Compound	Space group	System	Functional	Remark	Result
nickel disilicide	Fm-3m, cubic	unsupported 1.79-nm-thick nanosheet with (100) faces, made, 13 atomic layers, both faces Si-terminated	PBEsol on rescaled r2SCAN geometries	-	density of states at the Fermi level 0.362 states/(eV atom)
methylated amorphous SiO2 with 2.8 × 10¹⁴ Si-CH3/cm² and 1.4 × 10¹⁴ OH/cm² (SiOCH model)	-	tetraisopropoxohafnium adsorbed, 1.45 nm² cell	transition-state theory on ωB97M-V//r2SCAN+rVV10	not checked against measurements; one patch of a glass that a learned potential made; the slab may have a lower form	Arrhenius activation energy of molecular desorption (250 °C) 1.43 eV; log10 of the rate constant of molecular desorption in s⁻¹ (150 °C) 4.9; log10 of the rate constant of molecular desorption in s⁻¹ (250 °C) 8.2; log10 of the rate constant of molecular desorption in s⁻¹ (350 °C) 10.4; log10 of the rate constant of molecular desorption in s⁻¹ (450 °C) 12.0
the first transition state in the aqueous cleavage of the Si-O bond of Si(OSiH3)F2-OSiH3 (a cluster model of SiO2) by HF with H3O⁺	-	3 further explicit waters, etchant at 1 mol/L, its parts already together, associative path; at this point: Si-F forms and H transfer	ωB97M-V/SMD//B3LYP-D4	-	Si-O Wiberg bond order (bond to the leaving group) 0.73; intrinsic atomic orbital charge on the central Si 2.01 e; intrinsic atomic orbital charge on the leaving O -1.02 e; Si-F Wiberg bond order (forming bond) 0.27
missing Si atom close to the Si4O5N2/Si(001) heterointerface	-	1.8 Å into the Si from interface 2, at a site bonded to 4 Si	r2SCAN meta-GGA	one site in one model; includes a wider rearrangement of the stack; not converged with the cell's size; the same calculation in HSE06 missed its lab check	effective correlation energy U (charge +1) 0.21 eV; effective correlation energy U (charge 0) 0.65 eV; effective correlation energy U (charge -1) 0.56 eV
pristine (0001) facet of Co	-	ordered monolayer of the thiol C2H6S (R-SH → RS* + ½ H2, R = ethyl), 4.76 molecules per nm², 1 per cell	optB88-vdW on rev-vdW-DF2 geometries	this kind of calculation missed its lab check; such changes were mostly too negative; noisy by about 0.05 eV	change in work function on coating -1.95 eV
zinc-blende indium(III) arsenide	-	interstitial Li atom, charge +1, no free-carrier scattering, 1e20 defects/cm³, 300 K, relaxation-time approximation	r2SCAN + T-matrix and Boltzmann transport	this method missed its lab check on dopants that give free carriers; the defect's scattering is probably a little low; the host's gap nearly or wholly closes in this functional	phonon frequency (below which 50% of the heat is carried) 1.0 THz; phonon mean free path (below which 50% of the heat is carried) 410 nm
amorphous Al2O3 with 7.2 OH per nm²	-	reaction [C2H2N3]H* + MoCl5 → [C2H2N3]MoCl4* + HCl at a full inhibitor layer of 1,2,4-triazole (bound by triazole + OH* → C2H2N3* + H2O; 2.7 per nm²), less one molecule per cell,, 1.11 nm² cell, gas at 10 Pa	transition-state theory on optB88-vdW//r2SCAN+rVV10	not checked against measurements; an unconfirmed saddle; one patch of a glass that a learned potential made; the slab has a lower form; with estimated vibrations	log10 of the net rate per site in s⁻¹, ignoring competing reactions (250 °C) -15.8; log10 of the net rate per site in s⁻¹, ignoring competing reactions (400 °C) -9.9; log10 of the net rate per site in s⁻¹, ignoring competing reactions (550 °C) -8.2
the reaction WO(Cp)* → W(Cp)* + O* on W(110)	-	-	RPBE//rev-vdW-DF2	the barrier may be too low, as DFT didn't follow the whole path	activation barrier from the adsorbed reactant 0.79 eV
N2 adsorbed on Mo(111)	-	-	detailed balance with unit sticking on optB88-vdW//rev-vdW-DF2	the same calculation in rev-vdW-DF2 missed its lab check on binding energies	log10 of the desorption rate constant in s⁻¹ (200 °C) 3.2; log10 of the desorption rate constant in s⁻¹ (300 °C) 5.4; log10 of the desorption rate constant in s⁻¹ (400 °C) 7.0
amorphous Al2O3 on amorphous In3GaZn2O8	-	In atom (bonded to 5 O at 2.06 to 2.33 Å; 2.2 Å from the defect's centre; 1.1 Å into the amorphous In3GaZn2O8 from the interface) at an O vacancy with added 2 H (charge +4; 0.3 Å into the amorphous In3GaZn2O8 from the interface) in a stack	HSE06 hybrid DFT	one small model of the interface; includes a wider rearrangement of the stack; the passivant doesn't stay bonded at the defect; a lower structure may be missing	intrinsic-atomic-orbital (IAO) charge of In (ground state) 1.25 e
gas-phase dissociation SiF(NMe2) → Si(NMe2) + F	-	-	B2GP-PLYP-D3(BJ)//ωB97X-D3(BJ)	not checked against measurements	bond dissociation energy at 0 K 6.27 eV
surface dissociation step H2O* + * → OH* + H* on Co/Si-terminated CoSi2(110)	-	-	r2SCAN+rVV10//rev-vdW-DF2	the same calculation in rev-vdW-DF2 missed its lab check	activation barrier from the adsorbed reactant 0.59 eV; energy of the transition state relative to the gas-phase reactant -0.04 eV
amorphous In-Ga-Zn oxide (In:Ga:Zn = 4:1:1)	-	O atom (bonded to 3 In at 2.02 to 2.23 Å), defect-free, quenched sample 1	r2SCAN with semicore states	such values missed their lab check; a learned potential made the glass	quadrupole coupling C_Q of ¹⁷O 5.59 MHz
Cl-covered Si(001)-2×1	-	reaction H2(g) + Cl* → H* + HCl(g) (exchange with a surface group; the two bonds swap partners) at a surface Ge atom next to Ge, 2.36 nm² cell	rev-vdW-DF2//r2SCAN+rVV10	not checked against measurements	activation barrier (from the adsorbed state) 1.74 eV; transition-state energy (relative to the separated reactants) 1.70 eV; reverse barrier (from the adsorbed products) 1.35 eV
Ta3B2	P4/mbm, tetragonal	averaged over orientations, single crystal with fully diffuse surfaces	r2SCAN + a Boltzmann size-effect model	not checked against measurements; its bulk resistivity comes from a calculation that missed its lab check	thin-film resistivity at 295 K (5 nm thick) 24.2 μΩ cm; thin-film resistivity at 295 K (10 nm thick) 17.2 μΩ cm; thin-film resistivity at 295 K (20 nm thick) 13.4 μΩ cm; thin-film resistivity at 295 K (50 nm thick) 11.0 μΩ cm
a-HfO2 (6.7 OH/nm²)	-	MoO2Cl2 adsorbed on a full inhibitor layer of (dimethylamino)trimethylsilane (bound by SiMe3(NMe2) + H* → SiC3H9* + C2H7N; 2.5 per nm²), 1.19 nm² cell	transition-state theory on HSE06-D3(BJ)//r2SCAN+rVV10	not checked against measurements; one patch of a glass that a learned potential made; with estimated vibrations	Arrhenius activation energy of molecular desorption (400 °C) 1.38 eV; log10 of the rate constant of molecular desorption in s⁻¹ (250 °C) 4.5; log10 of the rate constant of molecular desorption in s⁻¹ (400 °C) 7.5; log10 of the rate constant of molecular desorption in s⁻¹ (550 °C) 9.4
oxygen-containing 22° asymmetric GB with boundary planes (10 -9 -1 7) and (5 -11 6 7) in hcp ruthenium	-	lowest arrangement found, 3.37 solute atoms per nm²	r2SCAN meta-GGA	not checked against measurements; a lower structure may exist	segregation energy from its most stable site in bulk Ru (negative if bound) (mean per solute atom) -2.49 eV
diamond-cubic Ge	Fd-3m	vacancy of Ge, net spin 0 μB at charge 0 and 1 μB at charge -1	r2SCAN meta-GGA	the spin is unsure; depends on the cell's size; such values missed their lab check	relaxation energy (charge 0, from the geometry of charge -1) 0.02 eV; Huang Rhys factor (charge 0, from the geometry of charge -1) 2.5; effective phonon energy (charge 0, along the 0/-1 configuration coordinate) 7 meV; relaxation energy (charge -1, from the geometry of charge 0) 0.02 eV; Huang Rhys factor (charge -1, from the geometry of charge 0) 2.1; effective phonon energy (charge -1, along the 0/-1 configuration coordinate) 8 meV
Si(100)-(2×1), with one Cl on each dimer atom	-	C atom (in C2H6Al; bonded to 3 H and Al; one of 2 alike) of reacted AlMe3 (split into C2H6AlCl (with Cl from the slab, with no bond to the surface) and CH3 (on Si)), coverage 0.85 per nm²	HSE06 ΔSCF on r2SCAN+rVV10 geometries	its lab check passed, but had no case like this; other products may be lower	core-level C 1s binding energy (from the vacuum level of the adsorbate-free surface, calibrated to one measured line) 288.90 eV
beta-Ga2O3	C2/m	interstitial N, charge +2, spin 1/2, about C1 symmetry, nucleus: Ga with 3 O at 1.79 to 1.82 Å and 1 N at 1.98 Å, 1.98 Å from the atom with the most spin	HSE06 hybrid DFT	the isotropic part lacks core polarization	isotropic ⁶⁹Ga hyperfine coupling a -40.6 MHz; axial ⁶⁹Ga hyperfine coupling b (A∥ = a + 2b) -2.64 MHz
clean (111) surface of copper	-	reaction [C5H9O2]* + Hf(NMe2)4 → NMe2* + [C5H9O2]Hf(NMe2)3* (Hf(NMe2)4 = tetrakis(dimethylamido)hafnium) at a full inhibitor layer of pivalic acid (bound by tBuCOOH → C5H9O2* + ½ H2; 3.4 per nm²), less one molecule per cell,, 1.48 nm² cell, gas at 10 Pa	transition-state theory on rev-vdW-DF2//r2SCAN+rVV10	not checked against measurements; a product has no bond to the surface, and might desorb; an unconfirmed saddle; the product can fall back, so it assumes a further step that takes 1 s; with estimated vibrations	log10 of the net rate per site in s⁻¹, ignoring competing reactions (150 °C) -11.8; log10 of the net rate per site in s⁻¹, ignoring competing reactions (250 °C) -10.6; log10 of the net rate per site in s⁻¹, ignoring competing reactions (350 °C) -9.8
NO on the Ni/Si-terminated (111) surface of NiSi	-	-	detailed balance with unit sticking on RPBE//rev-vdW-DF2	the same calculation in rev-vdW-DF2 missed its lab check on binding energies	log10 of the desorption rate constant in s⁻¹ (200 °C) -2.5; log10 of the desorption rate constant in s⁻¹ (300 °C) 1.0; log10 of the desorption rate constant in s⁻¹ (400 °C) 3.4
hydrogenated amorphous silicon carbide (SiC:H) with 42% H (modelled as Si40C44H60)	-	reaction Si-H + H2O → Si-OH + H2 of one molecule with one Si-H bond, at one 1.48 Å bond picked as typical, with the attacked Si bonded to H at 1.48, C at 1.85, C at 1.87 and C at 1.89 Å, and the leaving H to 1 Si	rev-vdW-DF2 on r2SCAN+rVV10 geometries	barely checked against measurements; the glass is a bond-switching model; probably about 0.2 eV too low, to judge by coupled cluster on molecules	transition-state energy (relative to the free gas and the empty glass) 1.94 eV; activation barrier (from the molecule's lowest state beside the bond) 2.20 eV
substitutional nitrogen impurity (N_O) in amorphous InGaZnO4 prepared by melt quenching at 3 K/ps	-	at an O site originally bonded to Zn at 1.97 Å, In at 2.10 Å, In at 2.27 Å, In at 2.45 Å	DD-PBE0	a learned potential made the glass; not checked against measurements, and a related check on crystals missed; a single hole may be bound too weakly; one site in one model	effective correlation energy U 0.21 eV
Si (Fd-3m) with Te on 0.463% of the Si sites (2.3×10²⁰ cm⁻³)	-	periodic array of neutral dopants, at the undoped r2SCAN lattice, no spin-orbit coupling	TASK on r2SCAN geometries	not checked against measurements; its carriers are neither clearly free nor bound; the conduction band edge is ill-defined	shift on doping of the lowest level into which the conduction band edge splits -0.144 eV; spectral weight of the lowest level into which the conduction band edge splits 36 %; shift on doping of the second-lowest level into which the conduction band edge splits -0.049 eV; spectral weight of the second-lowest level into which the conduction band edge splits 49 %; shift on doping of the third-lowest level into which the conduction band edge splits 0.241 eV; spectral weight of the third-lowest level into which the conduction band edge splits 13 %
amorphous In-Ga-Zn oxide (In:Ga:Zn = 3:1:1)	-	O atom (neighbours Ga at 1.97 Å (which has 5 O), Zn at 1.98 Å (4 O), Zn at 2.10 Å (5 O), In at 2.15 Å (4 O); 3.22 Å from the defect) at an O vacancy holding one H (charge 0; as H on metal; the missing O was bonded to 3 In; nearest metals In at 1.9 Å, In at 2.1 Å, In at 2.5 Å, Zn at 2.6 Å and In at 3.6 Å)	HSE06 on r2SCAN geometries	not checked against measurements; a learned potential made the glass; this form is never the stable one in HSE06	isotropic ¹⁷O hyperfine coupling -33.3 MHz; principal ¹⁷O hyperfine value (smallest in size) -17.6 MHz; principal ¹⁷O hyperfine value (middle in size) -17.8 MHz; principal ¹⁷O hyperfine value (largest in size) -64.5 MHz
(101) symmetric tilt boundary about the [010] axis in rutile-phase SnO2	-	-	HSE06 hybrid DFT	from thin grains and few k-points, so it can be tenths of an eV off	calculated band gap 2.95 eV; highest occupied level relative to the bulk valence band maximum -0.07 eV; lowest empty level relative to the bulk conduction band minimum -0.04 eV
wet-etch step in which HCl in water breaks the Si-O bond of the SiO2 cluster model Si(OSiH3)2F-OSiH3	-	3 further explicit waters, etchant at 1 mol/L, its parts already together, an alternative to the lowest path found, direct path with no adduct	ωB97M-V/SMD//B3LYP-D4	this method missed its lab check	Gibbs energy barrier at 25 °C (largest rise from the reactants or any minimum reached first) 89.5 kJ/mol
amorphous Ga-Zn oxide (Ga:Zn = 1:1)	-	O atom (neighbours Ga at 1.84 Å (which has 3 O), Ga at 1.93 Å (5 O), Ga at 1.97 Å (4 O); 1.97 Å from the defect) at an O vacancy holding one H (charge 0; as H on metal; the missing O was bonded to 3 Ga; nearest metals Ga at 1.8 Å, Ga at 1.9 Å, Ga at 2.3 Å, Zn at 3.1 Å and Zn at 3.2 Å)	LAK on r2SCAN geometries	not checked against measurements; a learned potential made the glass; this form is never the stable one in HSE06	isotropic ¹⁷O hyperfine coupling -94.0 MHz; principal ¹⁷O hyperfine value (smallest in size) -69.0 MHz; principal ¹⁷O hyperfine value (middle in size) -70.0 MHz; principal ¹⁷O hyperfine value (largest in size) -144 MHz
gas-phase ion-pair formation e⁻ + SiH3Et → SiH2Et⁺ + H⁻ + e⁻	-	-	B2GP-PLYP-D3(BJ)//ωB97X-D3(BJ)	not checked against measurements	thermochemical threshold energy at 0 K 10.40 eV
free-standing wz-ZnO(11-20) (bulk space group P6_3mc, thickness of 10 cation layers)	-	with 1 NH3 taken up on each face per 29 Å² cell	one-shot HSE06 on r2SCAN+rVV10 orbitals and geometries	not checked against measurements	surface energy (mean of both faces, relative to the crystal and free NH3 at 0 K) 0.38 J/m²; energy relative to the bulk wurtzite (P63mc) phase and free NH3 at 0 K 68.4 meV per cation; energy change from the bare film (per NH3 taken up, negative if favorable) -1.204 eV
bare AlN(10-10)	-	surface N atom (bonded to Al, and to N of the adsorbate; 0.7 Å above the adsorbate-free surface's top heavy atom) beside reacted NF3 (split into N (on N) and 3 × F (on Al)), coverage 1.08 per nm²	r2SCAN+rVV10	other products may be lower	bond length N-Al 2.23 Å; bond length N-N (to the adsorbate) 1.10 Å